r2SCAN predicts that a Ga dangling bond (backed by three N) near the interface of SiO2 on the polar faces of GaN (0.7 Å into the GaN from interface 1, the Ga face, (0001), of GaN against SiO2, total charge 0, reaction: Ga• + HCl → Ga-Cl + H) (remark: one path at one site in one model; the released atom ends up bonded, not free; an end point may not be fully relaxed; more than one step, with one saddle converged; the path dips below its start; only H's modes are counted, with one too many at the saddle; not checked against measurements) has a zero-point correction to the forward barrier (with hydrogen) of -0.057 eV, a zero-point correction to the forward barrier (with deuterium) of -0.040 eV, a zero-point correction to the reverse barrier (with hydrogen) of 0.020 eV, a zero-point correction to the reverse barrier (with deuterium) of 0.014 eV, a zero-point correction to the reaction energy (with hydrogen) of -0.077 eV and a zero-point correction to the reaction energy (with deuterium) of -0.054 eV.
r2SCAN gives oxygen vacancy (V_O) in the vicinity of the HfSiO₄/Si(001) interface (0.7 Å into the amorphous HfSiO4 from interface 2, the lower (001) face of Si against HfSiO4, total charge +1, reaction: H in the O vacancy → the vacancy + H on a nearby anion) (remark: one path at one site in one model; only H's modes are counted; not checked against measurements) a zero-point correction to the forward barrier (with hydrogen) of -0.066 eV, a zero-point correction to the forward barrier (with deuterium) of -0.047 eV, a zero-point correction to the reverse barrier (with hydrogen) of -0.165 eV, a zero-point correction to the reverse barrier (with deuterium) of -0.117 eV, a zero-point correction to the reaction energy (with hydrogen) of 0.099 eV and a zero-point correction to the reaction energy (with deuterium) of 0.070 eV.